Q: What does PET-MAD-S 1.6 (machine-learned potential) give for a (010)-oriented orthorhombic In$_2$GaSb$_3$ surface (No. 44) (slab thickness = 20.3 Å)?
A: The γ$_{surf}$ is 0.48 J/m^2.

Task: estimate the Buckingham (force field) result for a (100)-oriented bronze-phase TiO$_2$ surface (slab thickness = 17.3 Å).
Answer: γ$_{surf}$ 1.20 J/m^2
When TiO2 (rutile, P42/mnm) is measured, the mean surface energy is 2.2 J/m² (anhydrous surface).